DFT results

Within PET-MAD-S 1.6 (machine-learned potential), CsRbInBr5 (Pmmm, #47) is found to have a formation energy per atom of -1.7 eV atom⁻¹.

Within HSE06, Ge6SiC (Cm) (remark: doubtful: it includes the strain energy of another functional's geometry) is found to have a formation energy per atom of 0.3 eV atom⁻¹.

Mg3CdAsSe2I (P1, #1) was studied in HSE06, where its formation energy per atom equals -1.0 eV atom⁻¹.

Within r²SCAN, La2Fe2CoPtB4 (C222, #21) is found to have a formation energy per atom of -0.4 eV atom⁻¹.

Within PBEsol, La2Rh2Pd (P4/mbm, #127) is found to have a formation energy per atom of -0.6 eV atom⁻¹.

Within r²SCAN+D3(BJ), VSe2H (R3m, #160) is found to have a formation energy per atom of -0.6 eV atom⁻¹.

Sn2SiGe4C (Pm, #6) was studied in PET-OMat-S (machine-learned potential), where its formation energy per atom equals 0.3 eV atom⁻¹.

Within r²SCAN, ScCo2Mg (Cmcm, #63) (remark: doubtful: the cells may be in different spin or electronic states, so their differences needn't come from the stated change) is found to have a formation energy per atom of 0.1 eV atom⁻¹.

La8Sb3As2S3 (C2/m, #12) was studied in r²SCAN, where its formation energy per atom equals -1.9 eV atom⁻¹.

Within MACE-MPA-0 (machine-learned potential), Ca4Cd3AuZn8 (Cm, #8) is found to have a formation energy per atom of -0.3 eV atom⁻¹.

TiRhCoZn (F-43m) was studied in r²SCAN+rVV10, where its formation energy per atom equals -0.5 eV atom⁻¹.

Y3Pd (Pnma, #62) was studied in LDA (remark: doubtful: it includes the strain energy of another functional's geometry), where its formation energy per atom equals -0.5 eV atom⁻¹.